First-principles data

When substitutional Co on the vanadium site (Co_V) in tetragonal MgV2O4 (space group I4_1/amd, no. 141) (1 in 8) is calculated with HSE, the DOS within ~0.4 eV of EF is 0.004 states/eV per atom, the net spin magnetisation per cell is 0.000 μB and the largest single-site spin moment (m_max) is 2.664 μB.
We ran vdW-DF-C09 on tetragonal Ca8PdAu5 (space group I-4, no. 82) and found that its DOS within ~0.4 eV of EF is 0.508 states/eV per atom.
We ran GGA-PBEsol on substitutional Co on the Ni site (Co_Ni) in cubic V6PtNi (space group Pm-3, no. 200) (1 in 4) and found that its DOS within ~0.4 eV of EF is 1.250 states/eV per atom.
We ran r2SCAN+rVV10 on substitutional N on the C site (N_C) (site 2 of 6) in orthorhombic Hf3Ta2NbC6 (space group Pmm2, no. 25) (16.7% N) and found that its DOS within ~0.4 eV of EF is 0.271 states/eV per atom.
When substitutional Sn on the Ta site (Sn_Ta) (next to 5 Si, 2 Ta and 8 V) in orthorhombic Ta3NbV6Si6 (space group Amm2, no. 38) (1 in 6) is calculated with HSE, the DOS within ~0.4 eV of EF is 0.441 states/eV per atom.
When the neutral S self-interstitial (S_i) in rhombohedral Zr3NbS8 (space group R-3m, no. 166) (24-atom cell) is calculated with HISS, the DOS within ~0.4 eV of EF is 0.275 states/eV per atom.
When substitutional S on the N site (S_N) in trigonal Zr2TiMo3N6 (space group P312, no. 149) (1 in 18) is calculated with HSE (remark: doubtful: the cells may differ in a second way, such as a distortion that only some of them made, so their differences needn't come from the stated change), the DOS within ~0.4 eV of EF is 0.216 states/eV per atom.
When substitutional Zn on the Co site (Zn_Co) in tetragonal cobalt distannide (space group I4/mcm, no. 140) (1 in 8) is calculated with GGA-PBEsol, the DOS within ~0.4 eV of EF is 0.534 states/eV per atom.
We ran mTASK on hexagonal Ca2TiIr3 (space group P6_3/mmc, no. 194) and found that its DOS within ~0.4 eV of EF is 0.600 states/eV per atom.
We ran HSE on substitutional In on the W site (In_W) (next to 2 S and 4 Se) in monoclinic Ta2W2SSe7 (space group Pm, no. 6) (1 in 8) and found that its DOS within ~0.4 eV of EF is 0.260 states/eV per atom.
When rhombohedral Y2PTe (space group R3m, no. 160) is calculated with r²SCAN, the DOS within ~0.4 eV of EF is 0.419 states/eV per atom.
We ran r2SCAN+rVV10+SOC on orthorhombic TiMo3Te8 (space group Pmm2, no. 25) and found that its DOS within ~0.4 eV of EF is 0.435 states/eV per atom.
We ran GGA-PBEsol on a neutral Co vacancy (V_Co) (6-fold site) in monoclinic Y3Co7Ni2 (space group C2/m, no. 12) (36-atom cell) (remark: doubtful: it relaxed to a cell whose proportions differ from the given one's by over 8%) and found that its DOS within ~0.4 eV of EF is 1.200 states/eV per atom, its spin polarization near the Fermi level is -45.78 %, its net spin magnetisation per cell is 21.72 μB and its largest single-site spin moment (m_max) is 1.220 μB.
We ran MS1 on Re substituting for Ti in NiAs-type TiSe (space group P63/mmc) (1 in 18) and found that its DOS within ~0.4 eV of EF is 0.660 states/eV per atom.
We ran r²SCAN on a neutral Co vacancy (V_Co) (site 2 of 5) in orthorhombic Co7Ni5 (space group Pmm2, no. 25) (36-atom cell) and found that its DOS within ~0.4 eV of EF is 0.984 states/eV per atom, its spin polarization near the Fermi level is -73.82 %, its net spin magnetisation per cell is 47.46 μB and its largest single-site spin moment (m_max) is 1.990 μB.
When tetragonal HfRu2Si2 (space group I4/mmm, no. 139) is calculated with HSE12s, the DOS within ~0.4 eV of EF is 0.261 states/eV per atom.
When monoclinic Ba2GaSe (space group P2_1/m, no. 11) is calculated with SOGGA, the DOS within ~0.4 eV of EF is 0.655 states/eV per atom.
When In substituting for Ni in NiB (space group Cmcm) (1 in 12) is calculated with r2SCAN+SOC, the DOS within ~0.4 eV of EF is 0.377 states/eV per atom.
We ran r²SCAN on Hf substituting for Ca (site 2 of 3) in Sr3Ca5 (space group Cmmm) (1 in 20) and found that its DOS within ~0.4 eV of EF is 1.221 states/eV per atom.
When Ti3MoAl2 (space group P-3m1) is calculated with GGA-PBEsol, the DOS within ~0.4 eV of EF is 0.584 states/eV per atom.
When the neutral O interstitial (O_i) in rhombohedral Hf3Pd4 (space group R-3, no. 148) (28-atom cell) is calculated with GGA-PBEsol, the DOS within ~0.4 eV of EF is 0.616 states/eV per atom.
When Ti9Ge2Te16 (space group R3m) (far pair) is calculated with optB88-vdW, the DOS within ~0.4 eV of EF is 0.555 states/eV per atom.
We ran HISS on substitutional B on the C site (B_C) (next to 3 Ta and 3 V) in rhombohedral HfTaVC2 (space group R3m, no. 160) (1 in 14) and found that its DOS within ~0.4 eV of EF is 0.375 states/eV per atom.
We ran BEEF-vdW on a neutral As vacancy (V_As) (site 2 of 2) in monoclinic Al4NAs3 (space group C2, no. 5) (48-atom cell) and found that its DOS within ~0.4 eV of EF is 0.159 states/eV per atom.